Simulation summary

Compound & Case & Method & Remark & log10 k_fwd (s⁻¹) at 200 °C & log10 k_fwd (s⁻¹) at 300 °C & log10 k_fwd (s⁻¹) at 400 °C \\
\hline
Ru(cymene)(chd)* → Ru(cyclo[C(C(CH3)2)CHCHC(CH3)CHCH])(chd)* + H* on Ru(0001) with 5.7 CO/nm² preadsorbed & 1.59 nm² cell, chd: 1,3-cyclohexadiene, cymene: p-cymene & harmonic transition-state theory on optB88-vdW//rev-vdW-DF2 & the same calculation in rev-vdW-DF2 missed its lab check on clean surfaces' barriers; may be too fast, as any rise to the separated fragments isn't counted & 7.3 & 8.3 & 9.1 \\
*N2H4 → *NH2NH + *H on Ir(111) predosed with chlorine to 7.8 atoms nm⁻² & 1.03 nm² cell & harmonic transition-state theory on r2SCAN+rVV10//rev-vdW-DF2 & the same calculation in rev-vdW-DF2 missed its lab check on clean surfaces' barriers; the layer rearranges into a higher form than its reference, and a lower one may exist; the barrier may be too high, as the path starts above the reactants' lowest state; the search may have missed a lower arrangement of the layer & -4.4 & -1.3 & 0.9 \\
*MoO2I2 → *MoOI2 + *O on Mo(321) predosed with silicon to 5.4 atoms nm⁻² & 1.11 nm² cell & harmonic transition-state theory on RPBE//rev-vdW-DF2 & it may split as it lands; may be too fast, as any rise to the separated fragments isn't counted & 8.8 & 9.5 & 10.0 \\
Rh–acac bond scission in Rh(acac)(CO)2* yielding Rh(CO)2* + acac* on Rh(211) precovered by 7.9 O per nm² & 1.78 nm² cell, acac: acetylacetonate & harmonic transition-state theory on RPBE//rev-vdW-DF2 & the surface itself rearranges; DFT didn't follow the whole path; may be too fast, as any rise to the separated fragments isn't counted; the reactant is unbound in this method, so this means little & -1.0 & 1.3 & 3.0 \\